Calculations on an In atom (bonded to 5 O; 3.52 Å from the defect) at an O vacancy (charge 0; the missing O was bonded to 1 In and 2 Zn; nearest metals In at 1.7 Å, Zn at 1.7 Å, Zn at 2.6 Å, In at 3.5 Å and In at 3.6 Å) in amorphous indium-zinc oxide (5:1 In:Zn) with DFT (r2SCAN) (remark: such values missed their lab check, which had only other elements; a learned potential made the glass) yield a quadrupole coupling constant C_Q of ¹¹⁵In of 196 MHz and a η$_Q$ of 0.87.
Calculations on a pair of neutral Zr and Ag atoms in vacuum (lowest electronic state found, relative to the separated-atom limit) with scalar-relativistic Hartree-Fock (remark: not checked against measurements) yield a V(r = 0.3 Å) of 11087.6 eV, a V(r = 0.35 Å) of 7604.6 eV, a V(r = 0.4 Å) of 5309.4 eV, a V(r = 0.45 Å) of 3747.2 eV, a V(r = 0.5 Å) of 2731.2 eV and a V(r = 0.6 Å) of 1563.9 eV.
With PBE0-D3(BJ)//ωB97X-D3(BJ), we obtain for gaseous BMeF2 (name: difluoro(methyl)borane) a vertical ionization energy of 12.89 eV.
Calculations on the gas-phase dissociative ionization e⁻ + MeCH=NH → CH2CHNH⁺ (rearranged) + H + 2 e⁻ (parent molecule: ethanimine) with PBE0-D3(BJ)//ωB97X-D3(BJ) yield a thermochemical threshold at 0 K of 11.92 eV.
With DFT (r2SCAN), we obtain for an extra F atom in amorphous Ti35Al15N50 (in one cell, at the highest saddle of the easiest endless path, with nearby atoms Al 1.82, Ti 2.06, Ti 2.26, Ti 2.30, Ti 2.49, Ti 2.60 Å away) (remark: a learned potential made the glass) a net Bader charge of the fluorine atom of -0.92 e, an approximate partial volume of F of 7.7 Å^3, a change in the cell's magnetic moment on adding F of -0.03 μB and a largest single-atom displacement in the host matrix (species: Ti) of 0.38 Å.
Calculations on a single H$_2$S molecule interacting with a perfect freestanding hexagonal SiO$_2$ bilayer with transition-state theory on RPBE-D3(0) on r²SCAN+rVV10 geometries (remark: not checked against measurements; rough, by a factor of ten or more; no tunnelling) yield a log10 of the permeation rate per pore in s⁻¹ from the gas at 1 bar and 25 °C of -36.2 and a log10 of the permeation rate per pore in s⁻¹ from the gas at 1 bar and 400 °C of -13.7.
With r²SCAN+rVV10, we obtain for polar orthorhombic (Pca21) HfO2 with Gd on 3.12% of the cation sites and Ta on 3.12% of the cation sites (stress-free, one quasi-random Hf30GdTaO64 cell, uniform polarization reversal with oxygen crossing the cation planes, through Pbcm) (remark: 4f levels left out) a V$_{TS}$ per cation of 32.46 Å^3 and a calculated E$_{gap}$ (at the transition state) of 4.29 eV.
With r²SCAN+rVV10, we obtain for wurtzite-type GaN with lithium substituted on 4.17% and zirconium on 8.33% of the cation sites (zero stress, one Ga$_{42}$Zr$_4$Li$_2$N$_{48}$ special quasirandom structure (SQS)) a Bader charge of Ga (average) of 1.66 e, a Bader charge of Zr (average) of 2.31 e, a Bader charge of Li (average) of 0.88 e and a Bader charge of N (average) of -1.68 e.
With r²SCAN+rVV10, we obtain for an unsupported slab model of β-Ga$_2$O$_3$($\bar{2}$01) built from 6 cation layers of the C2/m crystal (Miller indices referred to a 12.2 × 3.0 × 5.8 Å cell, 2×1 surface cell, 1 H$_2$O adsorbed per 45 Å² cell on each surface) (remark: this method missed its lab check) a specific surface energy (mean of both faces, relative to the crystal and free H2O at 0 K) of 0.71 J/m² and a ΔE$_{ads}$ per H$_2$O vs. the bare slab (exothermic if negative) of -1.638 eV.
Calculations on the reaction Al(NMe2)2* + F* → Al vacancy + AlF(NMe2)2(g) at a top Al atom (originally bonded to 4 F and 2 O) on amorphous AlOF (rebuilt surface geometry, in-plane cell area 1.39 nm²) with ωB97M-V//r²SCAN+rVV10 (remark: not checked against measurements; one site of one small amorphous model) yield an energy to desorb the etch product of 5.86 eV.
Calculations on the gas-phase dissociative electron attachment e⁻ + Te(OH)(OiPr) → Te(OiPr)⁻ + OH with r²SCAN-D4//ωB97X-D3(BJ) (remark: not checked against measurements) yield a thermochemical threshold at 0 K of 0.97 eV.
With vdW-DF2, we obtain for HfCl$_4$ on the 0.5 ML threefold-O (2×1) precovered Mo(110) surface (molecularly adsorbed at 0.89 per nm²) (remark: not checked against measurements; at best metastable, as a reacted form is lower in r2SCAN+rVV10) an E$_{slab}$+ads − E$_{slab}$ − E$_{ads}$,free of -1.59 eV.
Calculations on an O atom (neighbours In at 2.17 Å (which has 4 O), In at 2.20 Å (6 O), In at 2.21 Å (5 O), In at 2.42 Å (5 O); 2.63 Å from the defect) at an O vacancy (charge 0; the missing O was bonded to 3 In; nearest metals In at 1.8 Å, In at 2.2 Å, In at 2.3 Å, In at 2.8 Å and Ga at 3.8 Å) in amorphous indium-gallium oxide (3:1 In:Ga) (spectral broadening 1 eV, measured ZnO peak used as the energy calibration standard) with r²SCAN with a full core hole (remark: not checked against measurements; a learned potential made the glass) yield an O K-edge absorption cross section at the 1st of 4 peaks of 0.95 Mb, an O K-edge absorption cross section at the 2nd of 4 peaks of 0.68 Mb, a photoabsorption cross-section σ at the 3rd of 4 O K-edge peaks of 0.69 Mb and an absolute height of the 4th of 4 oxygen K-edge XAS peaks of 0.35 Mb.
With PBE0-D3(BJ)/SMD//B3LYP-D4 with no outer waters, we obtain for the aqueous conversion of [Pb(HPO4)(H2O)3] (distorted pyramidal, with the ion at the apex, singlet, ligand bound by 1 phosphoryl O, protonated at phosphoryl O) to [Pb(HPO4)(H2O)2] (trigonal pyramidal, singlet, ligand bound by 1 phosphoryl O, protonated at phosphoryl O) (balanced by liquid water; ligand, in any protonation state: phosphate) (remark: not checked against measurements) a Gibbs energy change under standard-state conditions at 25 °C of -8.8 kJ/mol.
With HISS, we obtain for V_O in a-Ga-Zn-O (Ga:Zn = 1:5) (E$_F$ at the CBM, referenced to ½O$_2$) (remark: a learned potential made the glass; not checked against measurements) a site-to-site variation (standard deviation) of ΔH$_f$ for the defect with charge +2 of 0.78 eV and a site-to-site variation (standard deviation) of ΔH$_f$ for the defect with charge 0 of 0.35 eV.
With ωB97M-V/C-PCM//B3LYP-D4, we obtain for Si–N bond scission by aqueous HF in the presence of H$_3$O⁺ for the SiH$_3$–NHSiH$_3$ cluster model of H-rich SiN_x or polysilazane (microsolvated by 3 additional H2O, c(preassociated etchant) = 1 mol/L, associative path) (remark: this method missed its lab check; ωB97M-V's Si-N barriers are far below those from measured etch rates) a ΔG‡ at 25 °C (maximum rise in G from the reactants or any prior minimum) of 23.7 kJ/mol and a log10 of the Eyring rate constant per bond (s⁻¹) at 25 °C and 1 M preassociated etchant of 8.6.